Simulation summary

With HSE06 on r²SCAN geometries, we obtain for a metal with a share of the trapped electrons at an O vacancy holding one H (charge -1; with two electrons trapped on metals) in In-Ga-O in the amorphous phase (In:Ga at. ratio 1:1) (remark: such values missed their lab check; a learned potential made the glass; some sites may ionize in a larger cell; some sites aren't minima in HSE06; some sites include a lasting rearrangement of the glass; most sites are probably less stable than at charge +1) a size of the quadrupole coupling C_Q of ⁷¹Ga (mean over 24 sites where that is Ga) of 23.6 MHz, a size of the quadrupole coupling C_Q of ⁷¹Ga (lowest of 24 sites where that is Ga) of 12.7 MHz, a size of the quadrupole coupling C_Q of ⁷¹Ga (highest of 24 sites where that is Ga) of 54.1 MHz, a scatter (1σ) of the size of the quadrupole coupling C_Q of ⁷¹Ga (over 24 sites where that is Ga) of 9.0 MHz, a size of the quadrupole coupling C_Q of ⁷¹Ga (mean over the 15 sites where it's bonded to 3 O) of 24.3 MHz and a size of the quadrupole coupling C_Q of ⁷¹Ga (mean over the 6 sites where it's bonded to 4 O) of 19.2 MHz.